compound, symmetry, system, functional, result
Mn4Zn4Ga, #139, -, DFT (r2SCAN), formation energy -0.1 eV atom⁻¹
Rh3B2, #31, spin polarization neglected, DFT (r2SCAN), mass per unit volume 9.67 g/cc; cohesive energy (E_coh) 5.98 eV atom⁻¹; density of states at the Fermi energy 0.635 per eV per atom
"SbO2 (antimony(III,V) oxide)", #160, -, G0W0@r2SCAN (with r2SCAN's spin-orbit coupling added), "calculated spin-orbit-corrected G0W0 minimum direct gap 3.48 eV; calculated E_g,dir − E_g (G0W0+SOC) 0.12 eV"
Co3B7O13Br, #9, -, DFT (r2SCAN), maximum local magnetic moment 2.57 Bohr magnetons; magnetic polarization J 0.47 T